We ran HSE06 hybrid DFT on a vacancy of In next to interstitial H in InGaZnO4 (space group P2/m) (with its cations ordered, on the In site with 6 O neighbours at a mean 2.19 Å, net spin 1 μB at charge -1 and 0 μB at charge -2) (remark: from an extrapolated curve; such barriers missed their lab check, and real ones can be far lower) and found that its ΔE_b for e⁻ capture (Marcus), initial charge state -1 is 0.09 eV, its hole capture barrier E_b (classical, CCD, initial charge state q = -2) is 0.02 eV and its activation barrier for capture of a hole at charge -2, Marcus model is 0.00 eV.
We ran HISS on gallium-site rhodium in zinc-blende gallium phosphide (space group F4̄3m) (spin state with total moment 3 μB for defect charge -1 and 2 μB for defect charge -2) (remark: such barriers missed their lab check, and real ones can be far lower) and found that its ΔE_b for e⁻ capture (Marcus), initial charge state -1 is 0.10 eV.
When a pair made of bismuth on a lattice site and bismuth on a lattice site in diamond cubic silicon (space group Fd3̄m) (spin state with total moment 0 μB for defect charge +2 and 1 μB for defect charge +1) is calculated with r2SCAN meta-GGA (remark: one charge is never the lowest (negative U); the pair isn't bound at some charges; depends on the cell's size; such barriers missed their lab check, and real ones can be far lower), the ΔE_b for e⁻ capture (Marcus), initial charge state +2 is 1.94 eV.
When a hafnium–oxygen divacancy in monoclinic hafnium oxide (O site, CN = 3 (Hf), d_avg = 2.08 Å, M = 1 μB (q = +1), 0 μB (q = 0)) is calculated with DD-r2SCAN (remark: such barriers missed their lab check, and real ones can be far lower), the ΔE_b for e⁻ capture (Marcus), initial charge state +1 is 1.45 eV.
We ran r2SCAN meta-GGA on hafnium-site rhodium in HfZrO₄ (HZO) (space group Pc) (net magnetization 1 μB (q = -2), 0 μB (q = -3), metastable geometry for q = -3) (remark: a lower electronic state was found; the host also self-traps holes; such barriers missed their lab check, and real ones can be far lower) and found that its activation barrier for capture of a hole at charge -3, Marcus model is 1.29 eV.
We ran HISS on Mg on Si's site in 3C-SiC (space group F-43m) (net spin 2 μB at charge 0 and 1 μB at charge -1) (remark: such barriers missed their lab check, and real ones can be far lower) and found that its ΔE_b for e⁻ capture (Marcus), initial charge state 0 is 0.91 eV and its activation barrier for capture of a hole at charge -1, Marcus model is 0.20 eV.
We ran r2SCAN meta-GGA on a pair made of zinc-site indium and a missing oxygen atom in wurtzite zinc oxide (space group P6₃mc) (net magnetization 0 μB (q = +3), 1 μB (q = +2), metastable geometry for q = +3) (remark: one charge is never the lowest (negative U); the pair isn't bound at some charges; one charge would lose its carrier to a band; such barriers missed their lab check, and real ones can be far lower) and found that its ΔE_b for e⁻ capture (Marcus), initial charge state +3 is 0.19 eV, its hole capture barrier E_b (classical, CCD, initial charge state q = +2) is 0.52 eV and its activation barrier for capture of a hole at charge +2, Marcus model is 0.49 eV.
When an aluminum-on-arsenic antisite in B3 aluminum arsenide (spin state with total moment 2 μB for defect charge 0 and 1 μB for defect charge -1) is calculated with HISS (remark: such barriers missed their lab check, and real ones can be far lower), the ΔE_b for e⁻ capture (Marcus), initial charge state 0 is 0.36 eV and the activation barrier for capture of a hole at charge -1, Marcus model is 0.87 eV.